Sc2InYN4 [C2/m] by r²SCAN => crystal density 5.771 g cm⁻³, average nearest-neighbor distance ⟨dNN⟩ 2.285 Å, unit-cell edge length a 10.92 Å, lattice parameter b 3.297 Å, length of lattice vector c 5.667 Å, lattice parameter β (conventional cell) 99.59 degrees
MgZn2SSeTe [P1] by r²SCAN => crystal density 4.423 g cm⁻³, average nearest-neighbor distance ⟨dNN⟩ 2.437 Å, unit-cell edge length a 7.086 Å, lattice parameter b 7.099 Å, length of lattice vector c 7.156 Å, average distance between Zn and its 4 nearest neighbours 2.488 Å
CaMg2Se2S [Imm2] by r²SCAN => crystal density 3.589 g cm⁻³, average nearest-neighbor distance ⟨dNN⟩ 2.681 Å, unit-cell edge length a 3.890 Å, lattice parameter b 5.647 Å, length of lattice vector c 11.74 Å, average distance between S and its 6 nearest neighbours 2.740 Å
ordered Cs0.5K0.5GaPb [P4mm] by GGA-PBEsol => crystal density 5.913 g cm⁻³, average nearest-neighbor distance ⟨dNN⟩ 3.149 Å, unit-cell edge length a 4.820 Å, length of lattice vector c 8.773 Å, mean bond length between the Ga site and its 4 nearest neighbours 2.921 Å
ScTeSe [Cm] by r²SCAN => crystal density 4.968 g cm⁻³, average nearest-neighbor distance ⟨dNN⟩ 2.695 Å, average distance from Se to the nearest atom 2.647 Å, average distance from Te to the nearest atom 2.693 Å
ScAlNb2O8 [P2] by r²SCAN => crystal density 4.918 g cm⁻³, average nearest-neighbor distance ⟨dNN⟩ 1.917 Å, unit-cell edge length a 4.669 Å, lattice parameter b 5.595 Å, length of lattice vector c 4.987 Å, lattice parameter β (conventional cell) 90.25 degrees
Cu2GeSe3 [Cmc2_1] by r²SCAN => crystal density 5.605 g cm⁻³, average nearest-neighbor distance ⟨dNN⟩ 2.382 Å, unit-cell edge length a 11.73 Å, lattice parameter b 6.791 Å, length of lattice vector c 6.498 Å, minimum pair distance r_min around Cu sites 2.399 Å; vs observed: Cu2GeSe3 (tetragonal): density 5.57 g/cm³ (experimental, not X-ray)
CoFe3Cu [P2/m] by GGA-PBEsol => crystal density 8.793 g cm⁻³, average nearest-neighbor distance ⟨dNN⟩ 2.444 Å, unit-cell edge length a 4.392 Å, lattice parameter b 2.459 Å, length of lattice vector c 10.30 Å, lattice parameter β (conventional cell) 100.1 degrees
CaCl2 [Fm-3m] by GGA-PBEsol => crystal density 2.536 g cm⁻³, average nearest-neighbor distance ⟨dNN⟩ 2.868 Å, unit-cell edge length a 6.624 Å, average distance between Ca and its 8 nearest neighbours 2.868 Å; vs observed: CaCl2 (Pnnm): density 2.15 g/cm³ (given as specific gravity)
In2GaBSb2P2 [Pmm2] by r²SCAN => crystal density 5.247 g cm⁻³, average nearest-neighbor distance ⟨dNN⟩ 2.366 Å, unit-cell edge length a 3.980 Å, lattice parameter b 8.221 Å, length of lattice vector c 5.953 Å, average distance from Sb to the nearest atom 2.289 Å
NiCu2In [P4/mmm] by r²SCAN => crystal density 9.352 g cm⁻³, average nearest-neighbor distance ⟨dNN⟩ 2.620 Å, unit-cell edge length a 3.705 Å, length of lattice vector c 3.889 Å, mean bond length between the In site and its 12 nearest neighbours 2.664 Å
SrAg5 [F-43m] by r²SCAN => crystal density 8.319 g cm⁻³, average nearest-neighbor distance ⟨dNN⟩ 2.957 Å, unit-cell edge length a 7.940 Å, mean distance between the Ag site and its first-shell neighbors 3.015 Å; vs observed: SrAg5 (hexagonal, P6/mmm): density 8.16 g/cm³